Simulation summary

formula, system, method, net spin on the atom (in its Voronoi cell) [electrons]
c-elemental silicon, "interstitial vanadium atom, charge +2, spin 3/2, about Td symmetry, nucleus: Si with 4 Si at 2.36 to 2.42 Å and 1 V at 2.76 Å, 2.76 Å from the atom with the most spin, mean of 6 alike", PBEsol on HSE06 geometries, 0.076